Calculated properties

| Formula | Space group | System | Functional | Remark | Result |
|---|---|---|---|---|---|
| ferroelectric LiNbO3 | R3c | interstitial B | DD-RSH-CAM | a lower state may be missing; a less sure level; this method missed its lab check | trap level Et − Ev (+2/+3) 4.92 eV; trap depth Ec − Et (+2/+3) 1.37 eV |
| a-In–Ga–Zn–O with cation ratio In:Ga:Zn = 10:1:1 | - | In atom (bonded to 6 O; 3.63 Å from the defect) at interstitial H (charge +1; as a hydroxyl; nearest metals In at 2.5 Å, In at 2.6 Å, Zn at 2.8 Å, In at 3.1 Å and Ga at 3.3 Å) | HSE06 on r²SCAN geometries | such values missed their lab check, which had only other elements; a learned potential made the glass | C_Q(¹¹⁵In) 216 MHz |